With HSE06@PBE, we obtain for an isolated sheet of monoclinic Sn2HfS5Se in Cm, no. 8 (2 layers) an ionization energy of 6.62 eV.
Calculations on the (001) surface of moganite (SiO2) (10.3 Å film) with PBEsol yield an ionization energy of 6.73 eV. In experiments on SiO2 (amorphous), the ionisation energy is 9.4 eV.
With PBE+D3(BJ), we obtain for a sheet of 3R-ZrCl2 in R3m (1 layer) an ionization energy of 3.99 eV.
Calculations on an isolated sheet of rhombohedral InTe in R3m, no. 160 (1 layer) with HSE06@PBE yield an ionization energy of 5.80 eV.
Calculations on orthorhombic NaKTe(001) in Pnma, no. 62 (13.9 Å film) with LDA yield an ionization energy of 3.74 eV.
Calculations on a slab cut parallel to the (010) plane of InScYN3 (about 7 Å thick (on the ordered crystal's own axes)) with SCAN yield an ionization energy of 4.05 eV.
Calculations on a neutral missing Te atom (6-fold site) in a sheet of Bi2Te3 (35-atom cell) with HSE06 yield an ionization energy of 4.83 eV.
With LDA, we obtain for an isolated sheet of orthorhombic AgNO2 in Imm2, no. 44 (1 layer) an ionization energy of 6.27 eV.
With PBE+D3(BJ), we obtain for a slab cut parallel to the (11-20) plane of InLiS2 (about 8 Å thick (on the ordered crystal's own axes)) an ionization energy of 6.39 eV.
Calculations on rhombohedral BiNbLi2O6(11-20) in R-3, no. 148 (5.3 Å film) with LDA yield an ionization energy of 6.91 eV.
With r2SCAN, we obtain for the (111) surface of cubic diamond (C) (10.3 Å film, hydrogen-capped) an ionization energy of 3.65 eV.
Calculations on monoclinic VTaO5(010) in P21/m, no. 11 (7.4 Å film) with PBEsol yield an ionization energy of 6.66 eV.